Computed values

formula  space group  theory  result
tetragonal LaAu2AlSn  P4/nmm, #129  r²SCAN  formation energy per atom -0.77 eV atom⁻¹
tetragonal Ru2RhAl3  P4/mmm, #123  r²SCAN  shear elastic modulus 120 GPa; modulus of elasticity in tension 305 GPa; Poisson's ratio 0.27; crystal density 8.07 g/cc; hydrostatic bulk modulus 220 GPa; universal anisotropic index 0.05
Ca2P2Se6  P21/c  r²SCAN  m_h* (6° from c*) 1.1 m0; hole mass 6° off the a-axis 2.4 m0; m_h* along b 3.3 m0
monoclinic CH9Cl2N5  P2_1/c, #14  r²SCAN+rVV10 shifted to the HSE06 gap  refractive index n at 38° from [100] (λ = 589 nm) 1.65; index of refraction along b at a wavelength of 589 nm 1.70; n(589 nm) at 33° from c 1.71
orthorhombic Ta2VRu3  Cmmm, #65  r²SCAN  minimum V–Ru interatomic distance 2.53 Å; minimum Ta–Ru interatomic distance 2.68 Å
tetragonal Cu2ZnZrS4  I-42m, #121  r²SCAN shifted to the HSE06 gap  computed absorption onset relative to the band gap 0.28 eV; direct optical absorption onset E_onset at 10 μm⁻¹ 2.87 eV; 589 nm absorption coefficient due to k-conserving transitions 0.00 per μm; theoretical maximum power conversion efficiency of a 0.5 μm thick solar cell from direct absorption 13.7 %
orthorhombic TaNiAs  Pnma, #62  r²SCAN  Fermi-level density of states 0.12 per eV per atom
Y3Ag  P4/mmm  r²SCAN  Y 4d partial density of states at the Fermi level per eV per Y atom 0.95; Ag 4d partial density of states at the Fermi level per eV per Ag atom 0.064